{"compound": "low-cristobalite SiO₂(101) (single-silanol coverage: 4.9 nm⁻²)", "system": "band of the O-H stretch of weakly hydrogen-bonded OH bonded to Si (the higher in wavenumber of 2 such; 2 modes per cell) at the reacting site before the step O-SiMe3* + WF6 → O-WF5* + SiMe3F (earlier: SiMe3(NMe2) binds at O-H and loses NMe2 as HNMe2), 1.6 nm² cell", "method": "r²SCAN+rVV10", "remark": "such values missed their lab check in r2SCAN+rVV10", "harmonic vibrational frequency (intensity-weighted average) [1/cm]": 3751, "harmonic wavenumber after deuteration (H → D) [1/cm]": 2732}